* CaCo2P2 in No. 139, neutral Co on the P site, 25-site supercell: PBE average outward displacement of the defect's nearest neighbors 0.012 Å, displacement d_max of the most displaced host atom 0.095 Å
* LaLuO3 in No. 164, neutral missing O atom (12-fold site), 30-site supercell: PBEsol average outward displacement of the defect's nearest neighbors 0.021 Å, displacement d_max of the most displaced host atom 0.069 Å
* ZrCuSiP in No. 129, neutral H interstitial, 32-atom supercell, referenced to the pure elements: PBE (remark: doubtful: it includes the strain energy of another functional's geometry) defect formation energy 1.00 eV
* HgZn4As3 in No. 123, neutral As on the Hg site, 32-atom supercell, referenced to the pure elements: WC (remark: doubtful: it includes the strain energy of another functional's geometry) defect formation energy 0.82 eV
* CsVAs2Te7 in No. 5: AM05 (remark: doubtful: it includes the strain energy of another functional's geometry) ΔEf -0.14 eV per atom
* MoReS4 in No. 6: PBE+D3(BJ) V/N 17.0 Å3/atom
* SbAs(11-20) surface in No. 160, 6.1 Å thick film: LDA VBM depth below vacuum 4.96 eV
* ordered K2Se0.5Te0.5 in No. 166, substitutional I impurity at the Se site, 14.3% I substitution: PBEsol cell length a 5.601 Å, lattice parameter c 27.29 Å, average of the 8 shortest interatomic distances from the doping site 3.620 Å, relative variation of the volume per atom 2.901 %